| formula | case | method | remark | result |
|---|---|---|---|---|
| N_O defect in amorphous Ga2O3 | O site, originally CN = 3 with r(O–Ga) = 1.84, 1.84, 1.91 Å | r2SCAN | a learned potential made the glass; not checked against measurements, and a related check on crystals missed; a single hole may be bound too weakly; one site in one model; may include the glass's own relaxation | effective correlation energy U 1.07 eV |
| oxygen interstitial (O_i) in low-density amorphous InGaZnO4, density 5.24 g/cc | at a site where it rests at charge 0 as a peroxide ion, with O bonded to Ga at 1.91 Å, Ga at 1.95 Å, and O bonded to In at 2.17 Å | HSE06 | a learned potential made the glass; not checked against measurements, and a related check on crystals missed; a single hole may be bound too weakly; one site in one model; a lower form of another sort isn't counted | effective correlation energy U -0.69 eV |
| peroxide state of self-trapped holes (charge +2) in amorphous In-Zn oxide with cation ratio In:Zn = 1:3 | within a few Å of a VBM O site, initial bond lengths: O–Zn 1.93 and 2.03 Å, O–In 2.09 Å | DD-PBE0 | a learned potential made the glass; not checked against measurements, and a related check on crystals missed; a single hole may be bound too weakly; one site in one model | effective correlation energy U -0.54 eV |
| interstitial O in non-crystalline Ga-Zn oxide of metal ratio Ga:Zn = 1:2 | site giving a peroxo group in the 0 state, bound through one O to two Zn at 1.92 and 2.08 Å and through the other to Ga at 1.88 Å and Zn at 2.03 Å | HISS | a learned potential made the glass; not checked against measurements, and a related check on crystals missed; a single hole may be bound too weakly; one site in one model; includes a lasting rearrangement of the glass | effective correlation energy U -0.56 eV |
| an O vacancy near the interface of amorphous Al2O3 on amorphous InGa3Zn2O8 | 3.1 Å into the amorphous Al2O3 from interface 2, at a site bonded to 3 Al | HISS | one site in one model; a lower structure may be missing; the same calculation in HSE06 missed its lab check | effective correlation energy U (charge +1) -1.06 eV |
| SiO2 on Si(001) (model 3) | Si dangling bond (backed by three Si, a model of the Pb1 centre) near the interface, 1.1 Å into the Si from interface 1 | r2SCAN | one site in one model; the same calculation in HSE06 failed its lab check | effective correlation energy U (charge 0) 0.97 eV |
| threefold-coordinated Si atom with one dangling bond and three C neighbours, near the interface between SiO2 and 4H-SiC(1-100) | Δz = 0.4 Å into 4H-SiC from interface 2 | r2SCAN | one site in one model; a nearby site is lower; a lower state of another sort isn't counted; the same calculation in HSE06 failed its lab check | effective correlation energy U (charge 0) 0.52 eV |
| interstitial O in amorphous In-Zn oxide (In:Zn = 2:1) | at a site where it rests at charge 0 as a peroxide ion, with O bonded to In at 2.18 Å, In at 2.28 Å, In at 2.38 Å, In at 2.59 Å, and O bonded to In at 2.23 Å, In at 2.33 Å, In at 2.49 Å | r2SCAN | a learned potential made the glass; not checked against measurements, and a related check on crystals missed; a single hole may be bound too weakly; one site in one model; a lower form of another sort isn't counted | effective correlation energy U -0.42 eV |
| N_O defect in amorphous In2O3 | O site, d(O–In) = 2.17, 2.18, 2.29, 2.37 Å in the pristine structure | HISS | a learned potential made the glass; not checked against measurements, and a related check on crystals missed; a single hole may be bound too weakly; one site in one model | effective correlation energy U 0.44 eV |
| O2_i molecule in a-In-Ga-Zn-O at an In:Ga:Zn atomic ratio of 3:1:1 | site: beside a void, form at q = 0: triplet O2, metal bonds: none on the first O, In at 2.61 Å on the second O | DD-PBE0 | a learned potential made the glass; not checked against measurements, and a related check on crystals missed; one site in one model | effective correlation energy U 0.53 eV |
| an interstitial O2 molecule in amorphous In-Zn oxide (In:Zn = 1:2) | mean over sites beside voids | r2SCAN | a learned potential made the glass; not checked against measurements, and a related check on crystals missed | effective correlation energy U 0.33 eV |
| interstitial O in amorphous Ga-Zn oxide (Ga:Zn = 5:1) | at a site where it rests at charge 0 as a peroxide ion, with O bonded to Ga at 2.06 Å, Ga at 2.07 Å, and O bonded to Ga at 1.93 Å, Ga at 2.06 Å | HISS | a learned potential made the glass; not checked against measurements, and a related check on crystals missed; a single hole may be bound too weakly; one site in one model | effective correlation energy U -1.40 eV |